Q: What does DFT (r2SCAN) give for SrCd(SeO3)2 (space group P2_1/c)?
A: The elastic constant C44 is 18.7 GPa, the elastic constant C55 is 12.3 GPa, the elastic constant C66 is 18.3 GPa, the elastic constant C15 is -2.5 GPa, the elastic constant C25 is 1.3 GPa and the elastic constant C35 is -9.7 GPa.

Task: estimate the DFT (r2SCAN) result for Zr2Cr3Fe (space group Amm2).
Answer: number of 4d electrons per zirconium atom in filled states 3.1, Zr 4d-band center vs. EF (occupied states) -1.79 eV, number of 3d electrons per chromium atom in filled states 5.0, Cr 3d-band center vs. EF (occupied states) -1.94 eV, number of 3d electrons per iron atom in filled states 6.7 and Fe 3d-band center vs. EF (occupied states) -2.53 eV

Q: What does DFT (r2SCAN) give for KCuF4 (space group P2_1/c)?
A: The E_form is -2.18 eV atom⁻¹.

Task: estimate the DFT (r2SCAN) result for CrMnFe (space group I4mm).
Answer: electric field gradient Vzz at Cr -0.13 ×10²¹ V/m², Cr quadrupolar asymmetry parameter ηQ 0.00, Cr NQCC (absolute value) 0.471 MHz, highest Cr NQR frequency 0.236 MHz, electric field gradient Vzz at Mn -1.39 ×10²¹ V/m² and Mn quadrupolar asymmetry parameter ηQ 0.00

Task: estimate the DFT (r2SCAN) result for Sr3Pd7Sb2 (space group P2/m).
Answer: resistivity–mean free path product along the worst axis 37.6 ×10⁻¹⁶ Ω m²

Task: estimate the DFT (r2SCAN) result for Rh2SnBi (space group P2_1/c).
Answer: number of 6s electrons per bismuth atom in filled states 1.7, Bi 6s-band center vs. EF (occupied states) -11.51 eV, number of 6p electrons per bismuth atom in filled states 3.0 and Bi 6p-band center vs. EF (occupied states) -3.73 eV

Task: estimate the r2SCAN+rVV10 result for YMnInSe3 (space group P21/m).
Answer: average net Bader charge per Y atom 1.94 e, average net Bader charge per Mn atom 1.02 e, average net Bader charge per In atom 0.65 e and average net Bader charge per Se atom -1.20 e

Task: estimate the DFT (r2SCAN) result for CoZnGe (space group P4_2/mmc).
Answer: magnetization M 0.07 μ_B/atom

Task: estimate the DFT (r2SCAN) result for ErCu(TeO3)2Cl (space group P21/c).
Answer: closest Te–O contact distance 1.87 Å, closest Cu–O contact distance 1.90 Å, closest Er–O contact distance 2.28 Å and closest Cu–Cl contact distance 2.75 Å

Task: estimate the DFT (r2SCAN) result for YPd4 (space group I4/m).
Answer: E_form -0.65 eV atom⁻¹

Q: What does r2SCAN+rVV10 give for C3H16As2N2O8 (space group C2/c)?
A: The number of 2p electrons per carbon atom in filled states is 3.0, the barycentre of the filled part of the C 2p band referenced to the valence band edge Ev is -4.01 eV, the number of 1s electrons per hydrogen atom in filled states is 0.5, the barycentre of the filled part of the H 1s band referenced to the valence band edge Ev is -5.33 eV, the number of 4s electrons per arsenic atom in filled states is 0.6 and the barycentre of the filled part of the As 4s band referenced to the valence band edge Ev is -8.41 eV.

Q: What does DFT (r2SCAN) give for Cs3AcV2O8 (space group P-3m1)?
A: The E_hull is 0.0 meV atom⁻¹, the atomization energy per atom is 5.46 eV atom⁻¹, the theoretical density is 4.87 g/cm³ and the ΔEf with SOC is -2.771 eV atom⁻¹.